Simulation summary

When Sr2IrAgN [P4/mmm] is calculated with r2SCAN, the single-crystal elastic constant C11 is 112 GPa, the single-crystal elastic constant C12 is 21.7 GPa, the single-crystal elastic constant C13 is 36.1 GPa, the single-crystal elastic constant C33 is 352 GPa, the single-crystal elastic constant C44 is 25.4 GPa and the single-crystal elastic constant C66 is 21.2 GPa.

When FeIr5 [P-62m] is calculated with r2SCAN, the single-crystal elastic constant C11 is 547 GPa, the single-crystal elastic constant C12 is 195 GPa, the single-crystal elastic constant C13 is 227 GPa, the single-crystal elastic constant C33 is 542 GPa and the single-crystal elastic constant C44 is 118 GPa.

When tetragonal LaB2C2 [P4/mbm] is calculated with r2SCAN, the single-crystal elastic constant C11 is 426 GPa, the single-crystal elastic constant C12 is 177 GPa, the single-crystal elastic constant C13 is 52.5 GPa, the single-crystal elastic constant C33 is 229 GPa, the single-crystal elastic constant C44 is 90.4 GPa and the single-crystal elastic constant C66 is 185 GPa.

We ran r2SCAN on orthorhombic MgAg3Sn [Cmcm] and found that its single-crystal elastic constant C11 is 105 GPa, its single-crystal elastic constant C12 is 75.9 GPa, its single-crystal elastic constant C13 is 53.9 GPa, its single-crystal elastic constant C22 is 85.2 GPa, its single-crystal elastic constant C23 is 71.7 GPa and its single-crystal elastic constant C33 is 109 GPa.

We ran r2SCAN on Sr3Ni4Cu4 [I-43m] and found that its single-crystal elastic constant C11 is 127 GPa, its single-crystal elastic constant C12 is 49.4 GPa and its single-crystal elastic constant C44 is 32.4 GPa.

We ran r2SCAN on tetragonal Ni9SiSb2 [P4/mmm] and found that its single-crystal elastic constant C11 is 295 GPa, its single-crystal elastic constant C12 is 152 GPa, its single-crystal elastic constant C13 is 158 GPa, its single-crystal elastic constant C33 is 286 GPa, its single-crystal elastic constant C44 is 92.9 GPa and its single-crystal elastic constant C66 is 93.1 GPa.

We ran r2SCAN on hexagonal NiPo [P63/mmc] and found that its single-crystal elastic constant C11 is 144 GPa, its single-crystal elastic constant C12 is 81.7 GPa, its single-crystal elastic constant C13 is 69.8 GPa, its single-crystal elastic constant C33 is 133 GPa and its single-crystal elastic constant C44 is 34.0 GPa.

When orthorhombic SrCu2S2 [Pnma] is calculated with r2SCAN, the single-crystal elastic constant C11 is 115 GPa, the single-crystal elastic constant C12 is 50.0 GPa, the single-crystal elastic constant C13 is 62.0 GPa, the single-crystal elastic constant C22 is 140 GPa, the single-crystal elastic constant C23 is 45.4 GPa and the single-crystal elastic constant C33 is 149 GPa.

We ran r2SCAN on cubic V6CoPd [Pm-3] and found that its single-crystal elastic constant C11 is 395 GPa, its single-crystal elastic constant C12 is 119 GPa and its single-crystal elastic constant C44 is 81.4 GPa.

When orthorhombic TbPd2Si [Pnma] is calculated with r2SCAN, the single-crystal elastic constant C11 is 187 GPa, the single-crystal elastic constant C12 is 112 GPa, the single-crystal elastic constant C13 is 103 GPa, the single-crystal elastic constant C22 is 236 GPa, the single-crystal elastic constant C23 is 95.1 GPa and the single-crystal elastic constant C33 is 191 GPa.

When Ba8GaN2 [C2/m] is calculated with r2SCAN+rVV10, the single-crystal elastic constant C46 is -2.1 GPa.

When Mn2Se3S [P-3m1] is calculated with r2SCAN+rVV10, the single-crystal elastic constant C11 is 114 GPa, the single-crystal elastic constant C12 is 26.7 GPa, the single-crystal elastic constant C13 is 23.0 GPa, the single-crystal elastic constant C33 is 28.6 GPa, the single-crystal elastic constant C44 is 11.6 GPa and the single-crystal elastic constant C14 is -5.7 GPa.